First-principles data

[r²SCAN+rVV10] BaLa2O4 in R-3m, (01-18) surface: surface energy σ = 0.93 J/m^2
[HSE06] monoclinic K₂BiS₂ in P2₁/c: computed lowest direct bandgap = 2.24 eV
[r2SCAN] rhombohedral CoMn₂V₃O₈ in R3̄m: heat of formation = -2.26 eV/atom
[r2SCAN] V6MoTc2 in I4/mmm: shear modulus μ = 84 GPa, elastic modulus = 224 GPa
[r2SCAN] tetragonal LuCuMo₂O₈ in I4̄: computed energy band gap = 0.84 eV
[r²SCAN+rVV10] rhombohedral Ge₂₈Sb₃(123̄2) slab in R3m: surface energy σ = 1.13 J/m^2
[r2SCAN] orthorhombic TmZrGe₄(100) slab in Amm2: electron work function = 4.34 eV
[r²SCANh] rhombohedral MgSc₇In₂₃TcS₄₈ in R3: volume = 21.7 Å³ per atom